Calculated properties

Calculations on the reaction Cl* + H* → HCl(g) (recombinative desorption) at facing atoms of two dimer rows (Ge-Cl and Sn-H) on Ge(001)-(2×1):H surface, apart from the reacting sites (lateral cell area of 2.56 nm²) with r2SCAN+rVV10 yield a ZPE contribution to the activation energy of -0.04 eV and a ZPE correction to the reaction energy, with separated products as the final state of -0.03 eV.
With r2SCAN+rVV10, we obtain for the reaction As(CH3)3(g) → As(CH3)2* + CH3* (dissociative adsorption; As(CH3)2 goes to the P atom and CH3 to the In atom) at the two atoms of one dimer (bare In and bare P) on clean InP(001)-2×4 reconstruction with mixed dimers (lateral cell size 2.77 nm²) a ZPE contribution to Ea (from the adsorbed state) of -0.06 eV, a ZPE contribution to the barrier height measured from the separated reactants of -0.03 eV, a ZPE contribution to the adsorption energy of the intact reactant of 0.03 eV and a ZPE contribution to the product energy relative to the separated reactants of -0.01 eV.
With r2SCAN+rVV10, we obtain for the ligand transfer F* + SnCl4 → Cl* + SnFCl3, which hands Cl to a top Si atom (originally bonded to 3 O and 1 F) on non-crystalline SiO2 with 4.1 F atoms per square nanometre (A = 1.45 nm² per surface cell) (remark: one patch of a glass that a learned potential made; the surface is metastable, as it has a lower form) a ΔE_ZPE for the barrier measured from the adsorbed state of -0.01 eV, a ZPE correction to ETS (referenced to separated reactants) of 0.00 eV, a ZPVE correction to the adsorption energy before reaction of 0.02 eV and a zero-point correction to ΔEr, non-interacting reactants to non-interacting products of -0.02 eV.
With r2SCAN+rVV10, we obtain for the etch step (*Ge)(*Si)(*SiCl)GeCl + Cl(g) → (*Si)(*SiCl)GeCl2 + *Ge• (Cl• breaking the Ge-Ge back bond) on Si0.5Ge0.5(100)(2×1) with one Cl per dimer atom (at a site where one Ge atom starts bonded to Cl at 2.16, Si at 2.41, Si at 2.47, Ge at 2.44 Å, 1.22 nm² cell) (remark: a structure isn't fully relaxed; its electronic state is in doubt; one random arrangement of the alloy; other bonds change too; the saddle may be that of another motion) a zero-point correction to the activation barrier (from an intermediate) of -0.02 eV.
Calculations on the reaction OH* + tBuOH → OtBu* + H2O (surface group's replacement) on hydroxylated bixbyite In2O3(111), with 3.4 bridging OH per nm² (1.78 nm² cell) with r2SCAN+rVV10 yield a ZPE(TS) − ZPE(adsorbed state) of -0.09 eV, a zero-point vibrational energy (ZPVE) correction to the TS energy, relative to the separated reactants of -0.07 eV and a change in zero-point energy on adsorption, before reaction of 0.02 eV.
Calculations on the etch step (*N)2Si(OH)2 + H2O(g) → (*N)Si(OH)3 + *NH (H2O breaking the Si-N back bond, with a neighbouring group of the surface as the proton's relay; once the site has reacted with 1 H2O) on amorphous Si3N4 surface terminated with 4.3 NH2 and 4.3 NH per nm² (fourfold-coordinated Si, initially 1.65/1.66 Å from its O neighbors and 1.74/1.74 Å from its N neighbors, 1.74 Å bond dissociates, 1.16 nm² simulation cell) with r2SCAN+rVV10 (remark: one patch of a glass that a learned potential made; one site of one small amorphous model; the surface is metastable, as it has a lower form) yield a zero-point vibrational energy (ZPVE) correction to the barrier height from the adsorbed state of -0.10 eV, a zero-point vibrational energy (ZPVE) contribution to the transition state energy relative to isolated reactants of 0.00 eV and a change in zero-point energy upon adsorption, before reaction of 0.1 eV.
With r2SCAN+rVV10, we obtain for the reaction PH3(g) → PH2* + H* (dissociative adsorption; PH2 goes to the Ga atom and H to the N atom) at two bonded surface atoms (bare Ga and bare N) on clean GaAs(110) (1.35 nm² cell) a ZPE(TS) − ZPE(adsorbed state) of -0.09 eV, a zero-point vibrational energy (ZPVE) correction to the TS energy, relative to the separated reactants of -0.02 eV, a change in zero-point energy on adsorption, before reaction of 0.08 eV and a change in zero-point energy from the separated reactants to the product of 0.13 eV.
Calculations on the etch step (*Cl)(*O)(*OH)2AlCl2 → the surface without it + AlCl3(g) (AlCl3 leaving; once the site has reacted with 3 HCl) on unterminated a-Al2O3 slab (at the Al that starts bonded to O at 1.87, O at 1.94, O at 1.99, Cl at 2.25, Cl at 2.35 and Cl at 2.43 Å, whose 1.94 Å bond breaks, whose 1.87 Å bond breaks, whose 1.99 Å bond breaks, 1.11 nm² cell) with r2SCAN+rVV10 (remark: it's only for a move to another site; one patch of a glass that a learned potential made; the saddle covers only part of the step; the saddle may be that of another motion) yield a zero-point correction to the activation barrier (from an intermediate) of -0.03 eV.
With r2SCAN+rVV10, we obtain for the etch step (*NH)(*O)SiF2 + HF(g) → (*NH)SiF3 + *OH (HF breaking the Si-O back bond; once the site has reacted with 1 HF) on a-Si2N2O slab carrying 1.7 NH2, 3.4 OH and 3.4 NH per nm² of surface (Si site (starting bonds F 1.58, F 1.60, O 1.62, N 1.68 Å) whose 1.62 Å bond is broken, cell area 1.18 nm²) (remark: one patch of a glass that a learned potential made; one site of one small amorphous model; the surface is metastable, as it has a lower form) a zero-point vibrational energy (ZPVE) correction to the barrier height from the adsorbed state of -0.05 eV, a zero-point vibrational energy (ZPVE) contribution to the transition state energy relative to isolated reactants of 0.01 eV and a change in zero-point energy upon adsorption, before reaction of 0.06 eV.
With r2SCAN+rVV10, we obtain for the reaction SiF4(g) → SiF3* + F* (dissociative adsorption) at the two atoms of one dimer (bare Ge and bare Ge) on Ge(001)-(2×1):H surface, apart from the reacting sites (lateral cell area of 2.56 nm²) a ZPE(TS) − ZPE(adsorbed state) of -0.02 eV, a zero-point vibrational energy (ZPVE) correction to the TS energy, relative to the separated reactants of -0.01 eV, a change in zero-point energy on adsorption, before reaction of 0.01 eV and a change in zero-point energy from the separated reactants to the product of 0.00 eV.
With r2SCAN+rVV10, we obtain for the reaction N-H* + MgCp2 → N-Mg(C5H5)* + CpH (first ligand exchange) on TiN(111), with a full layer of NH in the places of the next N (lateral cell area of 0.93 nm²) a ΔE_ZPE of the barrier from an intermediate of -0.11 eV, a zero-point vibrational energy (ZPVE) correction to the TS energy, relative to the separated reactants of -0.03 eV, a change in zero-point energy on adsorption, before reaction of 0.01 eV and a change in the reaction energy on including ZPE, for separated reactants going to separated products of 0.00 eV.
Calculations on the reaction Si-H* + LaCp3 → Si-La(C5H5)2* + CpH (ligand exchange on a hydrogen-ended surface) on Si(100)-(2×1), with one H on each dimer atom (1.18 nm² cell) with r2SCAN+rVV10 yield a ZPE contribution to Ea (from the adsorbed state) of 0.05 eV, a ZPE contribution to the barrier height measured from the separated reactants of 0.05 eV, a ZPE contribution to the adsorption energy of the intact reactant of 0.00 eV and a reaction zero-point energy change ΔZPE (infinitely separated reactants to infinitely separated products) of 0.03 eV.
With r2SCAN+rVV10, we obtain for the reaction O-SnBr3* + H2O → O-SnBr2(OH)* + HBr (co-reactant's ligand exchange; following O-H* + SnBr4 → O-SnBr3* + HBr; the grafted Sn is bonded to one O and two OH of the surface) on hydroxylated beta-Ga2O3 (010) surface with 5.8 terminal and 5.8 bridging OH groups per square nanometre (lateral cell area of 1.37 nm²) (remark: the saddle covers only part of the step) a ZPE(TS) − ZPE(adsorbed state) of -0.06 eV and a zero-point vibrational energy (ZPVE) correction to the TS energy, relative to the separated reactants of 0.09 eV.
With r2SCAN+rVV10, we obtain for the reaction O-H* + SiH3(NiPr2) → O-SiH3* + HNiPr2 (first ligand exchange) on GaN(0001), with OH on three in four of the top Ga atoms and H2O on the rest (1.05 nm² cell) (remark: other bonds change too; the polar slab has an unscreened field) a ΔE_ZPE of the barrier from an intermediate of 0.02 eV, a zero-point vibrational energy (ZPVE) correction to the TS energy, relative to the separated reactants of 0.10 eV and a change in the reaction energy on including ZPE, for separated reactants going to separated products of 0.02 eV.
Calculations on the ligand transfer F* + BCl3 → Cl* + BFCl2, which hands Cl to a top Mg atom (originally bonded to 5 F; already with 1 Cl in place of as many F) on MgF2(110) surface (A = 1.58 nm² per surface cell) with r2SCAN+rVV10 yield a ΔE_ZPE for the barrier measured from the adsorbed state of 0.00 eV, a ZPE correction to ETS (referenced to separated reactants) of 0.03 eV and a ZPVE correction to the adsorption energy before reaction of 0.03 eV.
Calculations on the ligand transfer F* + Al(CH3)3 → CH3* + AlF(CH3)2, which hands CH3 to a top Hf atom (originally bonded to 6 F; already with 2 CH3 in place of as many F) on HfF4(100) surface (A = 1.52 nm² per surface cell) with r2SCAN+rVV10 (remark: the saddle covers only part of the step; the saddle may be that of another motion) yield a ΔE_ZPE for the barrier measured from the adsorbed state of 0.00 eV and a ZPE correction to ETS (referenced to separated reactants) of 0.10 eV.
Calculations on the etch step (*C)3CH + H2O(g) → (*C)2CH(OH) + *CH (H2O breaking the C-C back bond) on H-saturated diamond(111) with every topmost C atom capped by one H (0.88 nm² slab model) with r2SCAN+rVV10 yield a zero-point vibrational energy (ZPVE) correction to the barrier height from the adsorbed state of 0.06 eV, a zero-point vibrational energy (ZPVE) contribution to the transition state energy relative to isolated reactants of 0.06 eV, a change in zero-point energy upon adsorption, before reaction of 0 eV and a ΔZPE_rxn (separated reactants → product) of 0.23 eV.
Calculations on the ligand transfer F* + HCOOH → HCOO* + HF, which hands HCOO to a top Zr atom (originally bonded to 6 F) on β-ZrF4(100) (1.54 nm² cell) with r2SCAN+rVV10 (remark: the saddle may be that of another motion) yield a ΔE_ZPE for the barrier measured from the adsorbed state of -0.09 eV and a ZPE correction to ETS (referenced to separated reactants) of -0.01 eV.
Calculations on the reaction O-TiF3* + H2O → O-TiF2(OH)* + HF (co-reactant's ligand exchange; following O-H* + TiF4 → O-TiF3* + HF; the grafted Ti is bonded to one O and one OH of the surface) on OH-terminated anatase TiO2(001) with 4.7 terminal OH groups per nm² (lateral cell area of 1.28 nm²) with r2SCAN+rVV10 yield a ZPE(TS) − ZPE(adsorbed state) of -0.06 eV, a zero-point vibrational energy (ZPVE) correction to the TS energy, relative to the separated reactants of 0.05 eV, a change in zero-point energy on adsorption, before reaction of 0.11 eV and a change in the reaction energy on including ZPE, for separated reactants going to separated products of -0.01 eV.
Calculations on the reaction AsH3(g) → AsH2* + H* (dissociative adsorption; AsH2 goes to the Ge atom and H to the P atom) at the two atoms of one dimer (bare Ge and bare P) on clean Ge(001)-(2×1) surface (lateral cell area of 2.56 nm²) with r2SCAN+rVV10 (remark: the adsorbed state is at another site) yield a ZPE(TS) − ZPE(adsorbed state) of -0.09 eV and a change in zero-point energy on adsorption, before reaction of 0.06 eV.
With r2SCAN+rVV10, we obtain for the reaction H2(g) + C2H5* → H* + C2H6(g) (exchange with a surface group; the molecule's H atom bonds to the surface group's C atom, and the rest of the molecule stays on the surface) at a surface In atom on otherwise clean InN(11-20) (a neighbouring N bears H, 1.40 nm² cell) a ZPE(TS) − ZPE(adsorbed state) of -0.01 eV, a zero-point vibrational energy (ZPVE) correction to the TS energy, relative to the separated reactants of 0.08 eV, a change in zero-point energy on adsorption, before reaction of 0.09 eV and a change in the reaction energy on including ZPE, for separated reactants going to separated products of 0.17 eV.
With r2SCAN+rVV10, we obtain for the reaction O-H* + (O)2Zr(C5H5)(NMe2)* → (O)3Zr(C5H5)* + HNMe2 (later ligand exchange; following O-H* + ZrCp(NMe2)3 → O-Zr(C5H5)(NMe2)2* + HNMe2 and then O-H* + O-Zr(C5H5)(NMe2)2* → (O)2Zr(C5H5)(NMe2)* + HNMe2; the grafted Zr is bonded to three O of the surface) on hydroxylated m-HfO2(001) surface with 7.6 nm⁻² of bridging OH (lateral cell size 1.06 nm²) a ΔZPE of the activation barrier of -0.14 eV and a ZPE correction to the reaction energy, to the separated products of -0.04 eV.
With r2SCAN+rVV10, we obtain for the etch step *GeF + HCl(g) → *GeF-Cl + H (on 1 O) (HCl splitting its H-Cl bond) on fluorinated rutile GeO2(110), with 5.6 terminal F and 5.6 bridging F per nm² (1.07 nm² cell) (remark: other bonds change too; sensitive to the slab's thickness) a zero-point vibrational energy (ZPVE) correction to the barrier height from the adsorbed state of -0.03 eV, a zero-point vibrational energy (ZPVE) contribution to the transition state energy relative to isolated reactants of -0.01 eV and a ΔZPE_rxn (separated reactants → product) of 0.14 eV.
Calculations on the reaction PH3(g) + CH3* → PH2* + CH4(g) (exchange with a surface group; the molecule's H atom bonds to the surface group's C atom, and the rest of the molecule stays on the surface) at a surface Al atom on otherwise bare AlSb(110) (H on an adjacent Sb, 1.61 nm² surface cell) with r2SCAN+rVV10 yield a ZPE(TS) − ZPE(adsorbed state) of -0.08 eV, a zero-point vibrational energy (ZPVE) correction to the TS energy, relative to the separated reactants of 0.00 eV, a change in zero-point energy on adsorption, before reaction of 0.07 eV and a change in the reaction energy on including ZPE, for separated reactants going to separated products of 0.07 eV.
Calculations on the reaction AsH2C(CH3)3(g) → AsHC(CH3)3* + H* (dissociative adsorption) at the two atoms of one dimer (bare As and bare As) on clean GaAs(001)-β2(2×4) (first-layer dimer, supercell area 2.55 nm²) with r2SCAN+rVV10 (remark: the adsorbed state is at another site) yield a ZPE(TS) − ZPE(adsorbed state) of -0.08 eV and a change in zero-point energy on adsorption, before reaction of 0.01 eV.
Calculations on the ligand transfer F* + BCl3 → Cl* + BFCl2, which hands Cl to a top Ga atom (originally bonded to 5 F; already with 1 Cl in place of as many F) on GaF3(01-12) at its fivefold site (A = 2.01 nm² per surface cell) with r2SCAN+rVV10 (remark: other bonds change too) yield a zero-point correction to the activation barrier (from an intermediate) of 0.00 eV and a ZPE correction to ETS (referenced to separated reactants) of 0.04 eV.